{"compound": "monoclinic hafnium dioxide", "space_group": "P21/c, #14", "system": "Mg–Si complex (Mg_Hf–Si_Hf)", "method": "PBE0", "remark": "the host may rearrange around Mg_Hf–Si_Hf(0)", "binding energy (positive if they attract) (Mg_Hf(0) + Si_Hf(0) → Mg_Hf–Si_Hf(0)) [eV]": 1.21}